[r²SCAN+rVV10] monoclinic Cu3PSeS3 (space group Pc): magnetic moment = 0.00 μB per atom
[r²SCAN] Na4GeO4 (space group I-42m): magnetic moment = 0.00 μB per atom
[r²SCAN+U] monoclinic NiF3 (space group P21/c): magnetic moment = 0.25 μB per atom
[r²SCANh] Li3MgZn2As3 (space group Imm2): magnetic moment = 0.00 μB per atom
[r²SCAN] orthorhombic FeAgS2 (space group Pmc21): magnetic moment = 0.00 μB per atom
[r²SCAN+rVV10] triclinic CsAs4O6F (space group P1): magnetic moment = 0.00 μB per atom
[r²SCAN] monoclinic EuB2O3F2 (space group P21/c) (remark: the magnetic order is undecided): magnetic moment = 0.88 μB per atom
[r²SCAN] tetragonal SnIn2Tm (space group P4/mmm) (remark: 4f moments left out): magnetic moment = 0.00 μB per atom